DFT results

| compound | system | theory | remark | result |
|---|---|---|---|---|
| clean adatom-covered Ge(111)-(2×2) surface | reaction H2O(g) → OH* + H* (dissociative adsorption; OH goes to the Ge adatom and H to the Ge rest atom) at an adatom and the nearest rest atom (bare Ge and bare Ge), 1.66 nm² simulation cell | r2SCAN+rVV10 | not checked against measurements | E$_{ads}$ before reaction (negative = bound) -0.28 eV; product energy referenced to the separated reactants -0.81 eV |
| alpha-cristobalite SiO$_{2}$ (101) surface, single silanol coverage 4.9 /nm² | reaction O-Sb(OEt)2* + Se(SiMe3)2 → O-Sb(OEt)(Se(SiMe3))* + SiMe3(OEt) (ligand swap with a co-reactant; following O-H* + Sb(OEt)3 → O-Sb(OEt)2* + EtOH; the grafted Sb is bonded to one O of the surface), 1.63 nm² simulation cell | r2SCAN+rVV10 | not checked against measurements | E$_{ads}$ before reaction (negative = bound) -0.76 eV; energy of reaction between isolated reactants and isolated products -0.75 eV; reaction energy ΔE, separated reactants → adsorbed products (before desorption) -0.59 eV |
| bare bixbyite In2O3(111) | etch step *InCl + HCl(g) → *InCl-Cl + H (on 1 O) (HCl splitting its H-Cl bond; once the site has reacted with 1 HCl), 1.78 nm² cell | rev-vdW-DF2//r2SCAN+rVV10 | not checked against measurements | adsorption energy E$_{ads}$ before reaction (negative = exothermic) -0.31 eV |
| hydroxyl-covered β-Ga$_{2}$O$_{3}$(010) surface bearing 5.8 terminal and 5.8 bridging OH groups nm⁻² | reaction O-H* + Ta(NMe2)5 → O-Ta(NMe2)4* + HNMe2 (first ligand exchange), 1.37 nm² simulation cell | ωB97M-V//r2SCAN+rVV10 | not checked against measurements | E$_{ads}$ before reaction (negative = bound) -1.19 eV; overall reaction energy at the best site found, separated reactants to separated products -1.62 eV |
| (0001) surface of β-Si$_{3}$N$_{4}$ terminated by NH$_{2}$ (6.0 nm⁻²) and NH (6.0 nm⁻²) | etch step (*N)2(*NH)Sn(NH2) + HF(g) → (*N)2(*NH)SnF + NH3(g) (HF replacing NH2; Sn in place of the reacting Si atom), lateral cell size: 1.50 nm² | rev-vdW-DF2//r2SCAN+rVV10 | not checked against measurements | adsorption energy E$_{ads}$ before reaction (negative = exothermic) -0.85 eV; E(separated products) − E(separated reactants) -0.62 eV; energy of the adsorbed products relative to the separated reactants -0.83 eV; desorption energy of the gas-phase product 0.21 eV |
| hydroxylated α-Al$_{2}$O$_{3}$(0001) (15.3 bridging OH nm⁻²) | reaction O-H* + TiF4 → O-TiF3* + HF (first ligand exchange), computational cell spanning 1.37 nm^2 | r2SCAN+rVV10 | not checked against measurements | adsorption energy E$_{ads}$ of the reactant (negative = exothermic) -1.26 eV; E(separated products) − E(separated reactants) -0.92 eV; ΔE (separated reactants → adsorbed products, before desorption) -1.76 eV; gaseous product desorption energy 0.84 eV |
| Ag(111) clean surface | reaction Ti(NMe2)4 → Ti(NMe2)3* + NMe2* (dissociative adsorption), 1.15 nm² simulation cell | RPBE//r2SCAN+rVV10 | not checked against measurements | E$_{ads}$ before reaction (negative = bound) 1.56 eV; product energy referenced to the separated reactants 2.49 eV |
| TiN(111) where the next N layer is entirely NH | reaction N-H* + Ti(OiPr)4 → N-Ti(OiPr)3* + iPrOH (first ligand exchange), 0.93 nm² simulation cell | r2SCAN+rVV10 | not checked against measurements | E$_{ads}$ before reaction (negative = bound) -1.27 eV; energy of reaction between isolated reactants and isolated products -0.29 eV; overall reaction energy at the best site found, separated reactants to separated products -0.93 eV; reaction energy ΔE, separated reactants → adsorbed products (before desorption) -0.51 eV; product desorption energy 0.22 eV |
| (2×1)-reconstructed Si(001) slab with the remaining surface sites capped by Cl atoms | reaction Ga(CH3)3(g) → Ga(CH3)2* + CH3* (dissociative adsorption) at the two atoms of one dimer (bare Si and bare Si), computational cell spanning 2.36 nm^2 | HSE06-D3(BJ)//r2SCAN+rVV10 | not checked against measurements | adsorption energy E$_{ads}$ of the reactant (negative = exothermic) -1.34 eV; final-state energy referenced to the separated reactants -3.23 eV |
| 3C-SiC(001)-2×1 with H on all other surface sites | reaction SiCl2(g) → SiCl2* (addition to dangling bonds; one Si atom bonds to the bare site) at a bare Si atom, with an H-terminated Si neighbour, 1.52 nm² supercell | ωB97M-V//r2SCAN+rVV10 | not checked against measurements | E$_{ads}$ before reaction (negative = bound) -0.42 eV; product energy referenced to the separated reactants -1.59 eV |
| fivefold site of ScF$_{3}$(100) | ligand transfer F* + SiCl4 → Cl* + SiFCl3, which hands Cl to a top Sc atom (originally bonded to 5 F), in-plane supercell area: 1.62 nm2 | HSE06-D3(BJ)//r2SCAN+rVV10 | not checked against measurements | E$_{ads}$ before reaction (negative = bound) -0.68 eV; E$_{rxn}$, isolated reactants to isolated products -0.39 eV; reaction energy before product desorption, relative to the separated reactants -0.78 eV; E$_{des}$ of the gaseous product 0.39 eV |
| bare monoclinic ZrO2(-111) | reaction AlMe2(OiPr) → AlMe(OiPr)* + Me* (dissociative adsorption), 1.33 nm² cell | rev-vdW-DF2//r2SCAN+rVV10 | not checked against measurements | adsorption energy E$_{ads}$ of the reactant (negative = exothermic) -2.92 eV; final-state energy referenced to the separated reactants -2.54 eV; reaction energy from the separated reactants to the product, at the best site found -2.69 eV |